Simulation summary

Formula; Case; Functional; Remark; Result
Y+W co-substituted ZrO₂ with the tetragonal P42/nmc structure (cation-site fractions: 12.5% Y, 6.25% W); fully relaxed, single Zr₂₆Y₄W₂O₆₄ SQS; DFT-PBEsol; "the same calculation in r2SCAN+rVV10 missed its lab check; the tetragonal cell is distorted, and is tetragonal only on average"; total energy difference with respect to the polar Pca2_1 polymorph -22.9 meV per formula unit
amorphous InGaZnO_x (In/Ga/Zn molar ratio 5/1/6); In atom (bonded to 5 O at 2.05 to 2.35 Å), sample 5, generated by quenching, no defect introduced; DFT-r2SCAN; "such values missed their lab check, which had only other elements; a learned potential made the glass"; "¹¹⁵In nuclear quadrupole coupling constant (C_Q) -225 MHz; η (EFG) 0.81"
bare (100)-oriented TiN surface; one impact of a neutral 25 eV Kr atom, normal incidence, aimed 0.1 Å from the highest Ti atom, along a line passing 0.10 Å from Ti 0.2 Å below the top and 0.10 Å from N 2.2 Å below the top, slab at 0 K, depths measured down from the host's highest atom, negative above it; r2SCAN molecular dynamics; one trajectory, not a mean; "kinetic energy of the projectile at t = 77.2 fs 0.32 eV; kinetic energy of the projectile at t = 110.7 fs 3.33 eV; kinetic energy of the projectile at t = 131.1 fs 5.57 eV; kinetic energy of the projectile at t = 148 fs 5.91 eV; kinetic energy of the projectile at t = 185.3 fs 5.93 eV; kinetic energy of the projectile at t = 202.2 fs 5.91 eV"
gaseous S(NMe2)2⁺; doublet, cation of: bis(dimethylamido)sulfur; ωB97X-D3(BJ); -; "Hirshfeld charge q(S) 0.33 e; min. Hirshfeld charge, single NMe2 ligand 0.23 e; maximum Hirshfeld charge among the dimethylamido ligands 0.43 e; Hirshfeld spin density on S 0.39; lowest Hirshfeld spin population of any NMe2 ligand 0.05; highest Hirshfeld spin population ρ_spin on a single NMe₂ ligand 0.55"